DFT-PBEsol gives Sc2B3C [P6/mmm] a total magnetic moment per atom of 0.0 μB per atom. DFT (r2SCAN) gives PdPtBi₂ [Cmcm] a total magnetic moment per atom of 0.0 μB per atom. DFT (r2SCAN) gives Cu₅SeS₃ [R3m] a total magnetic moment per atom of 0.0 μB per atom. DFT (r2SCAN) gives TlAlW₂O₈ [P-3m1] a total magnetic moment per atom of 0.0 μB per atom. r²SCAN+rVV10 gives Bi6TeO12 [R-3] a total magnetic moment per atom of 0.0 μB per atom. r²SCAN+rVV10 gives Sr₃BeO₄ [R-3c] a total magnetic moment per atom of 0.0 μB per atom. DFT (r2SCAN) gives TlGaO₂ [R32] a total magnetic moment per atom of 0.0 μB per atom. DFT (r2SCAN) predicts that HfMnNi₄ [F-43m] has a total magnetic moment per atom of 0.8 μB per atom. DFT (r2SCAN) predicts that C-type lutetium pyrosilicate has a total magnetic moment per atom of 0.0 μB per atom. DFT (r2SCAN) predicts that Li₃InSiTeSe₄ [P2₁] has a total magnetic moment per atom of 0.0 μB per atom. DFT (r2SCAN) gives LaHf₂N₃ [P-3m1] a total magnetic moment per atom of 0.0 μB per atom. r²SCAN+D4 gives Bi₄Se [R-3m] a total magnetic moment per atom of 0.0 μB per atom.